Computed values

| formula | symmetry | case | method | remark | result |
|---|---|---|---|---|---|
| beta-gallia | - | Si_Ga, charge +1, at a 4-fold site of Ga, Cs symmetry, local vibrational mode: the 4th highest of 4, mostly of atoms other than the defect's Si | DFT (r2SCAN) | its lab check passed, but had no case like this; may lie within the host's longitudinal optical band | harmonic wavenumber 824 1/cm; harmonic frequency with the defect's ²⁸Si replaced by ³⁰Si 823 1/cm |
| gas-phase dissociative ionization e⁻ + 1-C6H12 → CH3CH2CH2CHCHCH2⁺ + H + 2 e⁻ | - | parent molecule: 1-hexene | ωB97M-V//ωB97X-D3(BJ) | - | 0 K thermochemical threshold energy 10.75 eV |
| H-transfer step from adsorbed Rh(C2H5)(CO)2 to the Rh(111) surface, Rh(C2H5)(CO)2* → Rh(C2H4)(CO)2* + H* | - | - | harmonic transition-state theory on r²SCAN+rVV10//rev-vdW-DF2 | the same calculation in rev-vdW-DF2 missed its lab check on barriers; the slab's lower magnetic state isn't used; further bonds break past the saddle | 200 °C forward rate constant, log10(k/s⁻¹) 9.5; 300 °C forward rate constant, log10(k/s⁻¹) 10.3; 400 °C forward rate constant, log10(k/s⁻¹) 10.8; log10 of the backward rate constant in site⁻¹ s⁻¹ at 300 °C and unit coverages 5.6 |
| isolated slab with 6 metal-atom layers built from bulk ferroelectric Pca21 HfO2 in the (001) orientation | - | polar axis c, at +1.5% biaxial strain, bare, faces named by its polarization as cut | PBEsol on r²SCAN+rVV10 geometries | not checked against measurements | ΔE_bulk of the parent crystal at the same strain vs. the strain-free m-phase (P21/c) 80.7 meV per cation |
| wz-AlN:In (16.7 at.% of cations) with In in unbroken [0001] columns | - | stress-free, Al40In8N48 cell, uniform polarization reversal through the layered hexagonal structure | DFT (PBEsol) | not checked against measurements | energy barrier for polarization reversal 294.6 meV per formula unit; ΔE between final and initial polarization states, E_final − E_initial, with dopants kept on their original sites 0.0 meV per formula unit; c-axis spontaneous polarization, half the polarization change on switching 128.9 μC/cm2 |
| W(110) (clean surface) | - | reaction [C8H20NSi]* + HfCp(NMe2)3 → NMe2* + [C8H20NSi]Hf(C5H5)(NMe2)2* (HfCp(NMe2)3 = (cyclopentadienyl)tris(dimethylamido)hafnium) at a full inhibitor layer of butyl(dimethylamino)dimethylsilane (bound by SiMe2(nBu)(NMe2) → SiC8H20N* + ½ H2; 2.0 per nm²), less one molecule per cell,, 1.48 nm² cell | r²SCAN+rVV10 | not checked against measurements | transition-state level, with the zero of energy at the separated reactants 1.49 eV; energy barrier with respect to the adsorbed state 2.47 eV; final-state energy with products adsorbed, relative to reactants at infinite separation -0.51 eV |
| Mg–Lu pair (neutral atoms, isolated) | - | lowest electronic state found, relative to the separate atoms | scalar-relativistic ωB97M-V | not checked against measurements | pair interaction energy at an interatomic distance of 2 Å 4.206 eV; pair interaction energy at an interatomic distance of 2.2 Å 2.570 eV; pair interaction energy at an interatomic distance of 2.4 Å 1.306 eV; pair interaction energy at an interatomic distance of 2.6 Å 0.523 eV; pair interaction energy at an interatomic distance of 2.8 Å 0.100 eV; pair interaction energy at an interatomic distance of 3 Å -0.105 eV |
| InGaZnO4 in the amorphous state | - | O atom (bonded to 2 Ga and 1 Zn; 3.15 Å from the defect) at interstitial H (charge -1; as H on metal; nearest metals Ga at 1.6 Å, Zn at 1.8 Å, Zn at 2.9 Å, Zn at 3.2 Å and Zn at 3.3 Å) | HSE06 on r²SCAN geometries | such values missed their lab check; a learned potential made the glass; the structure isn't a minimum in HSE06; usually not the lowest form at this charge | ¹⁷O quadrupolar coupling constant C_Q 5.05 MHz |
| α-quartz silicon dioxide | No. 154 | Ga_Si–C_Si, charge 0, C1 symmetry, local vibrational mode: the highest of 2, mainly a stretch of O-C | DFT (r2SCAN) | its lab check passed, but had no case like this | harmonic wavenumber 1634 1/cm; harmonic vibrational wavenumber after ¹²C → ¹³C isotopic substitution of the defect's C 1592 1/cm; harmonic vibrational frequency with ¹⁸O substituted for ¹⁶O at an O site 1.24 Å from the defect C atom 1609 1/cm |
| Sr in place of Hf at the 180° domain wall on (100) in polar orthorhombic (Pca21) Hf0.5Zr0.5O2 | - | with the tetragonal pattern reversed and the polar layers in register, cations ordered in planes that alternate along c, charge -2, defect at (0, 0, 0) of the non-polar parent's cell, one defect per 51 Å² of wall | r²SCAN+rVV10 | - | shortest Sr bond length at the most stable site at the domain wall 2.25 angstrom; Bader partial charge of the strontium atom at its most favorable site at the domain wall 1.58 e; minimum Sr bond length in the lower-energy domain 2.26 angstrom; Bader partial charge of the strontium atom in its preferred domain 1.58 e |
| Ru(0001)-(2×2) with 0.25 ML of O in hcp sites | - | C atom (in C3H7ClSi; bonded to 3 H and C) of reacted Si(nPr)Cl3 (split into C3H7ClSi (on O and Ru) and 2 × Cl (on Ru)), coverage 0.99 per nm² | r²SCAN+rVV10 | other products may be lower | carbon–hydrogen bond length 1.09 angstrom; C-C bond distance 1.52 angstrom; vertical distance above the highest heavy atom of the adsorbate-free surface 4.3 angstrom |
| Si(111) covered by 1 ML Cl (one per top Si atom) | - | etch step (*Si)2SiCl2 + F2(g) → (*Si)SiCl2F + *SiF (F2 breaking the Si-Si back bond; once the site has reacted with 1 Cl2), 1.15 nm² cell | r²SCAN+rVV10 | an adsorbed atom starts beneath the surface; includes the strain of a crowded layer | zero-point energy contribution to the adsorption energy prior to reaction 0.01 eV |